Formula  Symmetry  Case  Functional  Remark  Result
monoclinic hafnium(IV) oxide  No. 14  N$_\text{i}$–Nb$_\text{Hf}$  DFT-HSE06  Nb_Hf–N_i(-3) can rearrange into a lower defect; Nb_Hf–N_i can rearrange into a lower defect  trap level E$_{t}$ − E$_{v}$ (3-/4-) 5.11 eV; trap depth E$_{c}$ − E$_{t}$ (3-/4-) 0.58 eV
orthorhombic Sc$_{3}$Se$_{2}$S  No. 71  (011) slab, Se termination above Sc and, on the other side, Sc termination above S  DFT-r2SCAN  -  averaged surface energy E$_{surf}$ 0.98 J/m^2; half the trace of the mean surface stress tensor (tensile positive) 1.2 N/m
orthorhombic PtSnSe  No. 29  (100) slab, SnSe termination above 2 Pt  DFT-r2SCAN  -  outward shift δz of outer Sn atoms with respect to mid-slab -0.19 Å; outward shift δz of outer Se atoms with respect to mid-slab 0.02 Å
tetragonal CePdGa$_{6}$  No. 123  (102) slab, Ga termination above Ga and Ga  DFT-r2SCAN  -  vacuum work function 4.37 eV
trigonal Bi$_{2}$Se  No. 164  (01$\bar{1}$1) slab, Se termination above Bi  r²SCAN+rVV10  -  vacuum work function 4.10 eV
La6Bi5Te  C2/m  (131) surface, ending in La6Bi5Te over La6Bi5Te  r²SCAN+rVV10  -  outward shift δz of outer La atoms with respect to mid-slab -0.13 Å; outward shift δz of outer Bi atoms with respect to mid-slab 0.10 Å; outward shift δz of outer Te atoms with respect to mid-slab 0.05 Å
tetragonal ordered Sn$_{0.25}$Ge$_{0.5}$Si$_{0.25}$  No. 122  (110) slab, Ge termination above SnSi  DFT-r2SCAN  -  directionally averaged tensile surface stress 0.6 N/m
trigonal BaRu$_{2}$O$_{6}$  No. 162  -  DFT-r2SCAN  -  formation energy per atom -1.67 eV atom⁻¹
Lu$_{1.3}$Sc$_{0.7}$Si$_{2}$O$_{7}$  No. 12  disordered solid solution  DFT-HSE06  -  computed electronic band gap 6.61 eV
orthorhombic Cd$_{4}$OS$_{3}$  No. 31  S$_\text{Cd}$ center, site 2a at 0 0.82 0.45  DFT-HSE06  -  trap level E$_{t}$ − E$_{v}$ (2+/+) 0.85 eV; trap depth E$_{c}$ − E$_{t}$ (2+/+) 0.92 eV; trap level E$_{t}$ − E$_{v}$ (+/0) 0.89 eV; trap depth E$_{c}$ − E$_{t}$ (+/0) 0.88 eV
orthorhombic Ce$_{2}$CrN$_{3}$  No. 71  (001) slab, N termination above Ce  DFT-r2SCAN  -  vacuum work function 2.54 eV
monoclinic Ca$_{4}$Si$_{2}$O$_{7}$F$_{2}$  No. 14  V$_\text{F}$ center, site 4e at 0.43 0.51 0.6  r²SCAN with HSE06 band edges  further charges may be stable  trap level E$_{t}$ − E$_{v}$ (+/0) 4.63 eV; trap depth E$_{c}$ − E$_{t}$ (+/0) 1.82 eV; trap level E$_{t}$ − E$_{v}$ (0/-) 5.90 eV; trap depth E$_{c}$ − E$_{t}$ (0/-) 0.55 eV
4H-carborundum  -  O$_\text{i}$–Ga$_\text{Si}$  DFT-r2SCAN  -  pair binding energy for (Ga$_\text{Si}$–O$_\text{i}$)$^{+}$ formed from Ga$_\text{Si}^{0}$ + O$_\text{i}^{+}$ (isolated defects minus complex) 1.02 eV; pair binding energy for (Ga$_\text{Si}$–O$_\text{i}$)$^{0}$ formed from Ga$_\text{Si}^{-}$ + O$_\text{i}^{+}$ (isolated defects minus complex) 0.93 eV; pair binding energy for (Ga$_\text{Si}$–O$_\text{i}$)$^{-}$ formed from Ga$_\text{Si}^{-}$ + O$_\text{i}^{0}$ (isolated defects minus complex) -0.26 eV; pair binding energy for (Ga$_\text{Si}$–O$_\text{i}$)$^{3-}$ formed from Ga$_\text{Si}^{-}$ + O$_\text{i}^{2-}$ (isolated defects minus complex) -0.90 eV
BeZnGe2As4  I-42m  interstitial H  r²SCAN with HSE06 band edges  -  trap level E$_{t}$ − E$_{v}$ (+/0) 0.45 eV; trap depth E$_{c}$ − E$_{t}$ (+/0) 0.01 eV
monoclinic Ba$_{2}$Sb$_{2}$O$_{2}$Se$_{3}$  No. 12  (31$\bar{1}$) slab, O termination above Se  r²SCAN+rVV10  -  outward shift δz of outer O atoms with respect to mid-slab -0.04 Å
rhombohedral YAuTe$_{2}$  No. 160  -  r²SCAN+rVV10  -  monolayer strain on release from the crystal -0.2 %; layer-to-layer distance in the crystal 7.00 Å; shortest interatomic distance between layers 4.07 Å